DFT results

Task: estimate the DFT code (LDA) result for TiN/HfO₂ (1.8 nm)/SiO₂ (0.75 nm) with 1 Y in the cap plane.
Answer: threshold voltage -0.266 V, channel charge 15.1 10¹²/cm², effective work function 3.94 eV and work of separation 5.34 J/m²

Q: What does our DFT code (LDA) give for ZrN on 2.3 nm HfO2 and 0.7 nm SiO2, cap plane with 2 Al, oxygen plane with 3 vacant, contact plane with 4 vacant, second plane with 3 O?
A: The threshold voltage is -0.0192 V, the log10 of the gate leakage is -4.62 A/cm², the effective work function is 4.19 eV and the work of separation is 6.59 J/m².

Q: What does our DFT code (PBE) give for a dielectric stack of 1.8 nm HfO₂ over 0.7 nm SiO₂ topped with TiC and containing 1 capping-plane silicon and 2 oxygen-plane nitrogen atoms?
A: The threshold voltage is -0.112 V, the effective work function is 4.09 eV and the work of separation is 7.93 J/m².

Q: What does drift-diffusion with the PBEsol/HSE06 barrier give for the TaC electrode on a bilayer dielectric of 2.1-nm-thick HfO₂ and 0.5-nm-thick SiO₂ with 3 nitrogen atom(s) in the oxygen plane and 3 ruthenium atom(s) in the contact plane?
A: The threshold voltage is 0.276 V.

Q: What does VASP (PBE) give for a dielectric stack of 2.3 nm HfO₂ over 0.5 nm SiO₂ topped with WC and containing 1 capping-plane yttrium and 2 oxygen-plane carbon atoms?
A: The threshold voltage is 0.496 V, the log10 of the gate leakage is -6.07 A/cm², the channel charge is 3.17 10¹²/cm² and the effective work function is 4.70 eV.

Task: estimate the DFT code (LDA) result for a dielectric stack of 2.1 nm HfO₂ over 0.5 nm SiO₂ topped with HfN and containing 2 capping-plane niobium and 3 oxygen-plane carbon atoms.
Answer: threshold voltage 0.531 V, log10 of the gate leakage -5.33 A/cm², channel charge 2.74 10¹²/cm², effective work function 4.73 eV and work of separation 9.21 J/m²

Q: What does our DFT code (LDA) give for VN on 1.8 nm HfO2 and 0.7 nm SiO2, cap plane with 1 Al, oxygen plane with 3 vacant, contact plane with 4 vacant?
A: The threshold voltage is 0.275 V, the log10 of the gate leakage is -3.78 A/cm², the effective work function is 4.48 eV and the work of separation is 9.23 J/m².